First-principles data

At the r²SCAN level, ScIr3B2 (P6/mmm) shows a B$_0$ of 273 GPa.
According to r²SCAN, the (100) surface of NbW2Mo8 (C2/m) has a γ$_{surf}$ of 3.43 J/m2.